Q: What does r²SCAN ΔSCF on r²SCAN+rVV10 geometries give for a surface Ir atom (bonded to 9 Ir, and to O of the adsorbate; 1.2 Å below the adsorbate-free surface's top heavy atom) beside intact adsorbed O2 on Ir(111), with a quarter layer of O in fcc hollows (2×2) (coverage 0.98 per nm²)?
A: The Ir 4f7/2 BE (vs. EF, one-point calibration to experiment) is 60.59 eV, the Ir 4f7/2 core-level shift with respect to the substrate line is -0.22 eV, the initial-state component of the Ir 4f7/2 binding energy shift with respect to the substrate line is -0.32 eV and the Ir 4f7/2 core-level shift from the substrate line (final-state part only) is 0.10 eV.